{"formula": "hydroxylated (-111) surface of monoclinic ZrO2, with 4.5 bridging OH groups per nm²", "case": "reaction O-H* + Hf(NMe2)4 → O-Hf(NMe2)3* + HNMe2 (Hf(NMe2)4 = tetrakis(dimethylamido)hafnium) at a full inhibitor layer of butanal (bound by butanal + H* → C4H9O*; 3.0 per nm²), in-plane cell area 1.33 nm², pressure of the gas 10 Pa", "xc": "transition-state theory on r²SCAN+rVV10", "remark": "not checked against measurements; an unconfirmed saddle; with estimated vibrations", "log10 of the frequency factor for reaction of the adsorbed molecule in s⁻¹ at 250 °C": 7.7, "log10 of the first-order rate constant for reaction of the adsorbed species, in s⁻¹, at 250 °C": -1.8}
{"formula": "Cl substituting for Mo at the coincidence interface of tetragonal MoSi2(110) with N-terminated wurtzite AlN(000-1)", "case": "most stable site, one solute atom per 0.71 nm², matched at 4:9 surface cells, rotated by 0.1°, AlN strained by -2.8% and -3.1%", "xc": "DFT-r2SCAN", "remark": "an idealized interface, with no sites tried inside the AlN", "smallest Cl-Si spacing around the Cl solute [Å]": 2.21, "smallest Cl-Mo spacing around the Cl solute [Å]": 2.56, "smallest Cl-N spacing around the Cl solute [Å]": 2.58, "Q_Bader(Cl solute) [e]": -0.75, "chlorine solute atomic volume from Voronoi analysis [Å^3]": 19.0}
{"formula": "hydroxylated (111)-oriented MgO slab with 13.1 bridged OH groups per nm²", "case": "intact adsorbed AlMe3, coverage = 1.09/nm2", "xc": "r²SCAN on r²SCAN+rVV10 geometries", "adsorption-induced vacuum level shift ΔE_vac (relative to the surface without adsorbate) [eV]": 1.97}
{"formula": "the 180° domain wall on (10-10) in R3c LiNbO3", "case": "the X wall, at -1% biaxial strain across the polar axis", "xc": "HSE06 on r²SCAN+rVV10 geometries", "remark": "not checked against measurements; the cell's two walls differ", "DW energy [mJ/m²]": 204, "Peierls barrier of the domain wall per unit area [mJ/m²]": 20.2}
{"formula": "amorphous Al2O3 with 7.2 OH/nm²", "case": "reaction O-H* + MoCl5 → O-MoCl4* + HCl at a full inhibitor layer of hexanethiol (bound by HexSH + OH* → C6H13S* + H2O; 4.5 per nm²), in-plane cell area 1.11 nm², pressure of the gas 10 Pa", "xc": "transition-state theory on HSE06-D3(BJ)//r²SCAN+rVV10", "remark": "not checked against measurements; from a constrained structure, not a true saddle; its electronic state is in doubt; one patch of a glass that a learned potential made; the slab has a lower form; with estimated vibrations", "log10 of the first-order rate constant for reaction of the adsorbed species, in s⁻¹, at 400 °C": -5.4}
{"formula": "gas-phase ion-pair formation e⁻ + ZrCp(NMe2)3 → Zr(NMe2)3⁺ + Cp⁻ + e⁻", "xc": "PBE0-D3(BJ)//ωB97X-D3(BJ)", "remark": "not checked against measurements", "thermochemical threshold at 0 K [eV]": 7.42}
{"formula": "monoclinic β polymorph of Ga2O3 (C2/m) with O-site S doping (site fraction 2.78%, dopant density 1.6×10²¹/cm³)", "case": "periodic array of neutral dopants, site beside 3 Ga (1 of them tetrahedral), at the undoped r2SCAN lattice", "xc": "DFT-r2SCAN", "remark": "not checked against measurements", "mean Δa/a0 (free cell) [%]": 0.586, "lattice strain along a if the cell were freed [%]": 0.126, "lattice strain along b if the cell were freed [%]": 0.600, "lattice strain normal to a and b if the cell were freed [%]": 1.031, "fractional lattice constant change divided by dopant number density [Å^3]": 3.69, "computed band gap change due to dopant-induced lattice strain alone [eV]": -0.141}
{"formula": "β-trisilicon tetranitride", "case": "defect pair of a C atom occupying a Si lattice site and a Ti atom occupying a Si lattice site, charge -2, C1 symmetry, local vibrational mode: the highest of 2 found about its light atoms, mainly a stretch of N-C", "xc": "DFT-r2SCAN", "remark": "the ground state's spin is unsure; the defect has a further local mode, which wasn't calculated; further local modes may be missing", "harmonic vibrational frequency [cm⁻¹]": 1194, "ω_harm (¹²C → ¹³C at the defect's C) [cm⁻¹]": 1182, "harmonic vibrational frequency with one ¹⁴N atom 1.41 Å from the defect's C replaced by ¹⁵N [cm⁻¹]": 1170}
{"formula": "amorphous HfO2 with 6.7 F per nm²", "case": "surface Hf atom (bonded to 3 O and 3 F, and to O of the adsorbate; 2.5 Å below the adsorbate-free surface's top heavy atom) beside reacted acetic acid (split into C2H3O2 (on Hf) and H (on O)), coverage 0.84 per nm²", "xc": "r²SCAN ΔSCF on r²SCAN+rVV10 geometries", "remark": "its lab check passed, but had no case like this; one small patch, and a learned potential made the glass; the surface is metastable, as it has a lower form; its calibration, in a metal, may not carry over; other products may be lower; less sure for a transition metal in a compound", "Hf 4f7/2 BE (vs. E_vac of the adsorbate-free surface, one-point calibration to experiment) [eV]": 22.88}
{"formula": "orthorhombic Pca2_1 ZrO2 with Al and Y on 6.25% and 6.25% of the cation sites and compensating V_O on 3.12% of the O sites", "case": "zero stress, single Zr28Al2Y2O62 SQS, single domain, axis 1 ∥ long axis, axis 3 ∥ P (fluorite reference)", "xc": "DFT-HSE06", "remark": "not checked against measurements; a more distorted form of the stress-free polar phase is lower", "piezoelectric strain constant d33 [pm/V]": -3.1, "piezoelectric strain constant d31 [pm/V]": -5.8, "piezoelectric strain constant d32 [pm/V]": -1.6, "piezoelectric strain constant d15 [pm/V]": -6.6, "piezoelectric strain constant d24 [pm/V]": 9.2, "d33,f with in-plane substrate clamping, along c [pm/V]": -4.91}
{"formula": "amorphous In-Ga oxide (In:Ga = 3:1)", "case": "In atom (bonded to 4 O; to 5 O without the defect; 2.32 Å from the defect) at an O vacancy (charge +2; the missing O was bonded to 3 In; nearest metals In at 2.2 Å, In at 2.3 Å, In at 2.3 Å, In at 3.6 Å and In at 3.6 Å)", "xc": "HSE06 on r²SCAN geometries", "remark": "such values missed their lab check, which had only other elements; a learned potential made the glass; the sign means little, as η is near 1", "QCC C_Q for In-115 [MHz]": 325}
{"formula": "gas-phase insertion pathway from SiH2Cl2 + SiF2 to SiHCl2SiHF2", "xc": "ωB97M-V//ωB97X-D3(BJ)", "ΔH of reaction at 298 K [kJ mol⁻¹]": -97.8, "molar Gibbs energy change on reaction at 100 °C and a pressure of 1 bar [kJ mol⁻¹]": -38.6, "molar Gibbs energy change on reaction at 200 °C and a pressure of 1 bar [kJ mol⁻¹]": -22.0, "molar Gibbs energy change on reaction at 300 °C and a pressure of 1 bar [kJ mol⁻¹]": -5.6, "molar Gibbs energy change on reaction at 400 °C and a pressure of 1 bar [kJ mol⁻¹]": 10.8}